crystal	space group	theory	result
Cu$_3$Ag$_5$HP$_4$O$_{16}$	C2/c	r2SCAN shifted to the HSE06 gap	direct absorption edge (α = 1 μm⁻¹) 3.07 eV; theoretical absorption onset energy minus bandgap 0.08 eV; direct absorption edge (α = 10 μm⁻¹) 3.30 eV; α at 589 nm (direct transitions only) 0.00 per μm; ideal PCE at 0.5 μm absorber thickness (direct transitions only) 3.8 %
Fe$_4$MnVSi$_2$	R$\bar{3}$m	DFT (r2SCAN)	magnetic moment 0.50 μB per atom
Y$_4$GeS$_3$	R$\bar{3}$m	DFT (r2SCAN)	ΔE$_f$ -1.98 eV/atom
Co$_2$MgGe	Fm$\bar{3}$m	DFT (r2SCAN)	ε$_1$ at 633 nm 0.61; ε$_2$ at 633 nm 22
BeGeN2	Pna21	r2SCAN shifted to the HSE06 gap	refractive index for 589 nm light polarised parallel to the a-axis 2.18; refractive index n along [010] at λ = 589 nm 2.18; n$_c$(589 nm) 2.22
C$_{13}$H$_{10}$ClNO$_3$S	P$\bar{1}$	r2SCAN+rVV10	2p-projected electron count per C site in the occupied bands 2.8; mean energy of the filled carbon 2p states measured from the valence band edge -4.50 eV; 1s-projected electron count per H site in the occupied bands 0.7; mean energy of the filled hydrogen 1s states measured from the valence band edge -5.72 eV; 2p-projected electron count per O site in the occupied bands 4.7; mean energy of the filled oxygen 2p states measured from the valence band edge -3.43 eV
Mg$_3$Rb$_2$GeP$_4$	C222	r2SCAN+rVV10	minimum germanium–phosphorus bond distance d$_{min}$ 2.40 Å; minimum magnesium–phosphorus bond distance d$_{min}$ 2.53 Å; minimum rubidium–phosphorus bond distance d$_{min}$ 3.56 Å
Ga$_2$PtNb	P4/mmm	DFT (r2SCAN)	worst-axis ρ$_{0λ}$ 11.6 ×10⁻¹⁶ Ω m²
AlCr$_4$Si	P4/mmm	DFT (r2SCAN)	N_3d(E$_F$) of Cr in states/(eV·Cr atom) 0.56; N_3p(E$_F$) of Al in states/(eV·Al atom) 0.032; N_3p(E$_F$) of Si in states/(eV·Si atom) 0.12
InFeRbCl$_6$	C2	r2SCAN+U+rVV10	energy above the ground-state hull 15 meV per atom; calculated density 2.96 g/cm3
ZnIrRh$_{14}$	Amm2	DFT (r2SCAN)	Bader partial charge averaged over Rh sites -0.02 e; Bader partial charge averaged over Ir sites -0.27 e; Bader partial charge averaged over Zn sites 0.59 e
Pd14InSb	P4/mmm	DFT (r2SCAN)	ΔE$_f$ -0.24 eV/atom
Al$_6$Ir$_5$Mn	Cmmm	DFT (r2SCAN)	calculated density 12.3 g/cm3
Ni$_2$BaGe$_2$	C2/m	DFT (r2SCAN)	V$_{zz}$ at the Ba nucleus -12.7 ×10²¹ V/m²; Ba-site field-gradient asymmetry parameter 0.70; magnitude of C$_Q$(Ba) 72.5 MHz; Ba NQR frequency ν$_{NQR}$ (highest line) 39.1 MHz; V$_{zz}$ at the Ni nucleus 3.00 ×10²¹ V/m²; Ni-site field-gradient asymmetry parameter 0.27
YMgCuZn	F-43m	DFT (r2SCAN)	compression modulus 71 GPa
MnZnCsF$_6$	Imma	r2SCAN+U	electron effective mass m$_e$* along the c direction 3.2 m0; electron mass parallel to the a-axis 9.6 m0
Ti2Ni2Rh2GaAl	P-4m2	DFT (r2SCAN)	density of states at the Fermi level 0.28 per eV per atom
borane trimethylamine complex (C$_3$H$_{12}$BN)	P2$_1$/c	r2SCAN+rVV10 shifted to the HSE06 gap	refractive index in the long-wavelength limit 1.53; high-frequency dielectric constant 2.35; real refractive index (589 nm) 1.55; Δn(λ → ∞) 0.024; optical birefringence at 589 nm 0.025; V$_d$ 64
C$_2$H$_2$BClF$_3$N	P$\bar{1}$	r2SCAN+rVV10 shifted to the HSE06 gap	refractive index at 589 nm nearly normal to the ac plane 1.48; n (λ = 589 nm, E at 19° to c) 1.61; n (λ = 589 nm, E at 22° to a) 1.62
NpTl$_2$Br$_2$Cl$_4$	C2/m	hybrid DFT (HSE06)	theoretical direct gap E$_g$^dir 3.29 eV
AlZnRh$_2$	P4/mmm	DFT (r2SCAN)	V$_{zz}$ at the Al nucleus -0.09 ×10²¹ V/m²; Al-site field-gradient asymmetry parameter 0.00; magnitude of C$_Q$(Al) 0.306 MHz; Al NQR frequency ν$_{NQR}$ (highest line) 0.092 MHz
Al$_2$ZnTe$_2$Se$_2$	C2	r2SCAN+rVV10	electron effective mass for density of states calculations 0.37 m0; N$_C$ (300 K) 5.6e+18 cm^-3; energy difference between the first and second conduction bands 0.62 eV; effective mass of a hole (m*$_h$) 0.62 m0; m*$_{DOS}$,h 3.5 m0; VB effective density of states at 300 K 1.7e+20 cm^-3
RuCuCa$_2$O$_6$	P2$_1$/c	r2SCAN+U	Bader partial charge averaged over Ca sites 1.61 e; Bader partial charge averaged over Cu sites 1.37 e; Bader partial charge averaged over Ru sites 2.13 e; Bader partial charge averaged over O sites -1.12 e
Ga$_5$AuY	P4/mmm	DFT (r2SCAN)	imaginary part of the dielectric constant due to interband transitions at 0.5 eV 83; imaginary part of the dielectric constant due to interband transitions at 0.75 eV 57; imaginary part of the dielectric constant due to interband transitions at 1 eV 46; imaginary part of the dielectric constant due to interband transitions at 1.25 eV 34; imaginary part of the dielectric constant due to interband transitions at 1.5 eV 28; imaginary part of the dielectric constant due to interband transitions at 2 eV 30
Sn$_2$Ti	I4/mcm	DFT (r2SCAN)	minimum titanium–tin bond distance d$_{min}$ 2.89 Å
Sr$_3$BaP$_2$Br$_2$	Cm	r2SCAN+rVV10	ΔE$_f$ -1.83 eV/atom
CH$_6$GeI$_3$N$_3$	P2$_1$/c	r2SCAN+rVV10	ΔE$_f$ -0.36 eV/atom
C$_{12}$H$_{12}$N$_2$Te$_2$	P$\bar{1}$	r2SCAN+rVV10	m*$_h$ (∥ [101]) 0.66 m0; m*$_h$ (9° off [10$\bar{1}$]) 2.0 m0; hole effective mass m$_h$* at 3° from the b* axis 10 m0
IrO$_{6}$Sr$_{2}$Zr	Fm$\bar{3}$m, No. 225	DFT (r2SCAN)	avg. Bader vol. (Sr) 16.6 Å^3; avg. Bader vol. (Zr) 9.6 Å^3; avg. Bader vol. (Ir) 11.5 Å^3; avg. Bader vol. (O) 12.9 Å^3
Na8P2S	C2/m	DFT (r2SCAN)	electron band mass 0.18 m0
Zn4MnS5	Cm	DFT (r2SCAN)	electron band mass 0.28 m0
BiPt$_7$Sb$_2$	I4/mmm	DFT (r2SCAN)	ε$_1$ at 633 nm -4.0; ε$_2$ at 633 nm 24